Formula  Symmetry  Case  Method  Result
cubic ordered CdTe0.25Se0.75  P-43m, cubic  -  bond-order (force field)  cell volume per atom 29 A^3/atom
1T-PtS2  P-3m1, trigonal  Hf_Pt, 1 out of 9  r2SCAN+rVV10  a-axis length 3.531 angstrom; c-axis lattice parameter 5.436 angstrom; ⟨dNN⟩ (dopant site, 6-fold coordination) 2.542 angstrom; change in cell volume per atom 4.743 %